Simulation summary

initially bare cubic TaN(100) with 1.3 N per nm² removed and 2 O put in place of each (0.77 nm² surface cell) was studied in r2SCAN+rVV10 (remark: a rebuilt layer, which a real surface needn't reach; from a provisional projection; r2SCAN+rVV10's magnetism here may be an artefact; the starting surface has a lower form), where its mean O-Ta ICOHP (added O bonded to 2 Ta) equals -7.12 eV and its mean O-Ta bond order ICOBI (added O bonded to 2 Ta) equals 0.91.